Computed values

Cu4 Si2 Zr3 (space group P-62m), r2SCAN-relaxed structure by HSE06 + Boltzmann transport with a constant relaxation time (remark: the same calculation in r2SCAN missed its lab check on Hall coefficients for a constant mean free path; a component's sign depends on the scattering that is assumed) -> ordinary Hall coefficient for B ∥ a and ωcτ ≪ 1 at 295 K (RH < 0 for electrons) -2.50 ×10⁻¹⁰ m³/C, ordinary Hall coefficient R0 in the low-field limit (T = 295 K, H ∥ c, negative for electrons) 1.06 ×10⁻¹⁰ m³/C, low-field ordinary Hall constant at 295 K, averaged over field directions (positive if hole-like) -1.31 ×10⁻¹⁰ m³/C
an O vacancy in amorphous InGaZnO4 (cooled at 3 K/ps), mean over 4 sites with 1 In + 1 Ga + 1 Zn around the O site, Fermi level at the conduction band minimum, against ½O2 by HSE06 (remark: a learned potential made the glass; not checked against measurements; some of its traps are shallow in r2SCAN, and may ionise in a larger cell) -> energy required to form the defect in charge state 0 3.44 eV
dissociative electron capture by gaseous MgBr(NH2) to form the MgBr⁻ anion and neutral NH2 by r2SCAN-D4//ωB97X-D3(BJ) (remark: not checked against measurements) -> thermodynamic threshold (T = 0 K) 1.84 eV
sapphire (Al2O3), iridium on the aluminum site, total magnetic moment 3 μB for q = +3 and 2 μB for q = +2 by HISS (remark: such values missed their lab check) -> vertical emission energy for radiative capture of an electron by the defect in charge state +3 7.91 eV, vertical excitation energy from the VBM to the defect level, initial charge state +3 1.53 eV
Mg-doped polar orthorhombic Hf0.5Zr0.5O2 (Pca2₁) with Mg on 3.12% of cation sites and charge-compensating vacancies on 1.56% of O sites, (111) film, +2% biaxial strain, Zr16Hf15MgO63 SQS cell, single domain, axis 1 = long axis, axis 3 ∥ P (fluorite reference) by r2SCAN (remark: not checked against measurements) -> elastic stiffness C11 249 GPa, elastic stiffness C22 365 GPa, elastic stiffness C33 371 GPa, elastic stiffness C23 109 GPa, elastic stiffness C13 62 GPa, elastic stiffness C12 85 GPa
surface reaction CH3CHCH2_ads → CH3CHCH_ads + H_ads on CoAl(110), Al/Co termination by optB88-vdW//rev-vdW-DF2 (remark: the same calculation in rev-vdW-DF2 missed its lab check) -> forward activation barrier from the adsorbed reactant 0.31 eV, apparent activation energy relative to the gas-phase reactant -0.94 eV
Cr-doped polar orthorhombic Hf0.5Zr0.5O2 (Pca2₁) with Cr on 18.8% of cation sites and charge-compensating vacancies on 4.69% of O sites, stress-free, Hf13Zr13Cr6O61 SQS supercell, one configuration by PBEsol (remark: not checked against measurements) -> calculated Eg (counting any defect levels) 0.88 eV
asymmetric 50.1° grain boundary (2 -3 0)/(-2 8 -7) (Σ39) in bcc Mo by r2SCAN (remark: not checked against measurements) -> grain boundary formation energy 2.18 J/m²